First-principles data

compound  symmetry  system  theory  result
Cd5Mg2STe6  R3m, No. 160  +1.2% biaxial strain in the (0001) plane  DFT (r2SCAN)  lowest ω_opt(Γ) (< 0 if imaginary) 17.67 cm-1
AlGa3Zn2O8  R-3m, No. 166  +3% biaxial strain in the (0001) plane  DFT (r2SCAN)  lowest ω_opt(Γ) (< 0 if imaginary) 139.6 cm-1; direction-averaged optical dielectric constant 3.775; zero-frequency electronic refractive index (directional average) 1.943; birefringence (ne − no) -0.053
Sr3CaS4  Cmmm, No. 65  -  hybrid DFT (HSE06)  lowest ω_opt(Γ) (< 0 if imaginary) 90.67 cm-1
Ga2NAs  P-4m2, No. 115  -  DFT (r2SCAN)  lowest ω_opt(Γ) (< 0 if imaginary) 68.61 cm-1
Mo3S3Se2Te  Cm, No. 8  -1.5% biaxial strain in the (001) plane  rVV10  lowest ω_opt(Γ) (< 0 if imaginary) 93.80 cm-1
SeOF2  P21/m  at 2 GPa  r²SCAN+D3(BJ)  lowest ω_opt(Γ) (< 0 if imaginary) 76.83 cm-1
YCuAu4  R3m  -  PET-MAD-S 1.6 (machine-learned potential)  lowest ω_opt(Γ) (< 0 if imaginary) 32.97 cm-1
ZrLaNaO4  P4/nmm, No. 129  -  PET-OMat-S (machine-learned potential)  lowest ω_opt(Γ) (< 0 if imaginary) -68.55 cm-1